First-principles data

[HSE06 on r²SCAN geometries] InN:Te (P63mc, [Te] = 2.0×10²¹ cm⁻³, 6.25% of N sites), periodically repeated neutral dopants, lattice constants fixed at the undoped r2SCAN values, no SOC (remark: not checked against measurements): mean energy of the Te p level in the valence band (above the valence band edge) = -0.22 eV, bottom of the Te p level in the valence band (above the valence band edge) = -0.30 eV, top of the Te p level in the valence band (above the valence band edge) = 0.00 eV, filling of the Te p level in the valence band = 100 %, share on Te of the Te p level in the valence band = 29 %